| Crystal | Symmetry | Case | Method | Cell volume per atom [Å³ per atom] |
|---|---|---|---|---|
| YBi2ScO8 | P2/c, monoclinic | - | r2SCAN+rVV10 | 13.0 |
| GaGeVO5 | Pnma, orthorhombic | - | r2SCAN meta-GGA | 12.2 |
| Cu2Al2HTe4 | C2, monoclinic | no spin | r2SCAN+rVV10 | 23.8 |
| Li6MnO4 | P42/nmc, tetragonal | - | r2SCAN+U | 9.2 |
| BaLaPd4GeSi3 | P4/mmm, tetragonal | - | r2SCAN meta-GGA | 20.1 |
| Sr3VSe5 | Pnma, orthorhombic | - | r2SCAN+D4 | 27.8 |
| ScRhO3 | R32 | - | r2SCAN meta-GGA | 11.1 |
| TaSbO4F2 | P32 | - | r2SCAN meta-GGA | 14.0 |
| Na2BaGeSb2(PO4)6 | C2/m | - | r2SCAN meta-GGA | 13.2 |
| Mg5Sc10Zr2Te21Se3 | P3m1 | - | r2SCAN+rVV10 | 30.7 |
| TaIrGe | Pnma, orthorhombic | - | r2SCAN meta-GGA | 15.4 |
| Sr7Bi23O40 | C2/m, monoclinic | - | r2SCAN+rVV10 | 18.4 |
| Ni2RuRe3O11F | Pmma, orthorhombic | - | r2SCAN meta-GGA | 10.7 |
| MgAs2O6 | P42/mnm, tetragonal | - | r2SCAN meta-GGA | 9.4 |
| CsSc3Te5 | C2/m, monoclinic | - | r2SCAN+rVV10 | 32.8 |
| Cd2ZnGaSbTe3 | Pmn21, orthorhombic | - | r2SCAN+rVV10 | 31.3 |
| InV6Se8 | P-3, trigonal | - | r2SCAN meta-GGA | 20.2 |
| FeTaO4 | I41md, tetragonal | - | r2SCANh | 11.0 |
| Ba3CrNb32O56 | Pm | - | r2SCAN meta-GGA | 12.5 |
| CdSnP2 chalcopyrite | - | - | r2SCAN meta-GGA | 25.5 |
| GeNb2Te2Se2 | P21/c | - | r2SCAN+rVV10 | 25.2 |
| KLaF4 | Pnma, orthorhombic | - | r2SCAN meta-GGA | 15.8 |
| La4O5(O2) | Iba2, orthorhombic | - | r2SCAN meta-GGA | 17.2 |
| Y11AgNb3IO28 | P2, monoclinic | - | HSE06 hybrid DFT | 13.4 |